[r²SCAN+U] Sr3PaV2O9 (#1): volume per atom = 13 Å³/atom
[DFT (r2SCAN)] ZrPt9Ga2 (#123): volume per atom = 15 Å³/atom